B2GP-PLYP-D3(BJ)//ωB97X-D3(BJ) run on gas-phase dissociation Me2SO → CH3SO + CH3, parent molecule: dimethyl sulfoxide (remark: not checked against measurements) finished: bond dissociation energy at 0 K = 2.16 eV
B2GP-PLYP-D3(BJ)//ωB97X-D3(BJ) run on gas-phase dissociation Ir(C5Me5) → Ir + C5Me5 (remark: not checked against measurements; includes a large, rough spin-orbit shift; a ground state's spin is unsure) finished: bond dissociation energy at 0 K = 3.37 eV
ωB97M-V//ωB97X-D3(BJ) run on the gas-phase dissociation VCl3(NCO) → VCl3 + NCO (remark: not checked against measurements) finished: bond dissociation energy at 0 K = 2.98 eV
PBE0-D3(BJ)//ωB97X-D3(BJ) run on gas-phase dissociation CuCp(CNMe) → CuCp + CNMe, CNMe: methyl isocyanide (remark: not checked against measurements) finished: bond dissociation energy at 0 K = 2.27 eV